With r2SCAN meta-GGA, we obtain for Be5 Zr1 (P6/mmm) an absorption cross section per unit volume of a small sphere in water from 400 to 700 nm of 13 μm²/μm³ and an absorption cross section per unit volume of a small sphere in water from 700 to 1350 nm of 6.0 μm²/μm³.